Calculated properties

ωB97X-D3(BJ) run on gaseous FeCp(SiH3)(CO)2⁻, doublet, anion of: dicarbonyl(cyclopentadienyl)(silyl)iron finished: spin population on the SiH3 fragment from Hirshfeld analysis = -0.04, lowest CO ligand spin population (Hirshfeld) = -0.04, maximum net Hirshfeld spin population (α − β) on one metal-bound CO = 0.05